Computed values

compound & space group & functional & ⟨d$_{NN}$⟩ (Mg site, 2-fold coordination) [Å] \\
\hline
Ag2MgS2 & P21/c & PBEsol & 2.466 \\